Simulation summary

r2SCAN+rVV10 on rev-vdW-DF2 geometries predicts that an ordered monolayer of C6H6O (R-OH → RO* + ½ H2, R = phenyl) on (111) face of bare copper (remark: this kind of calculation missed its lab check) has a most stable coverage by energy per molecule (among 3.64, 4.55 and 5.21) of 4.55 molecules/nm².
optB88-vdW on rev-vdW-DF2 geometries gives an ordered monolayer of the phosphonic acid C11H25O4P (R-PO(OH)2 → RPO3H* + ½ H2, R = 11-hydroxyundecyl) on (110) face of bare molybdenum (remark: this kind of calculation missed its lab check) a most stable coverage by energy per molecule (among 3.58, 4.09 and 4.77) of 4.77 molecules/nm².